Computed values

According to MACE-MPA-0 (machine-learned potential), Ti3TaO8 [P2/m] has a Voigt–Reuss–Hill shear modulus of 82.03 GPa, an E_Hill of 212.7 GPa, a Poisson's ratio (Voigt–Reuss–Hill average) of 0.296, a longitudinal wave velocity of the polycrystalline aggregate of 7.101 km s⁻¹, a S-wave velocity of the polycrystalline material of 3.820 km s⁻¹ and a Debye temperature (elastic) of 568.5 K.

At the PET-OMat-S (machine-learned potential) level, PtIn2 [Fm-3m] shows a Voigt–Reuss–Hill shear modulus of 22.57 GPa, an E_Hill of 62.28 GPa, a C11 of 112.7 GPa, a C12 of 73.47 GPa, a C44 of 24.80 GPa and a Poisson's ratio (Voigt–Reuss–Hill average) of 0.380.